{"formula": "SnGeSSe", "sg": "Pm", "xc": "rev-vdW-DF2", "direction-averaged hole mass mh (harmonic mean) [m₀]": 0.331}
{"formula": "Na4FeO3", "sg": "Cc", "case": "spin-unpolarized", "xc": "WC", "remark": "doubtful: the gap is so narrow that the bands may be crossed or inverted", "theoretical minimum direct band gap [eV]": 0.116}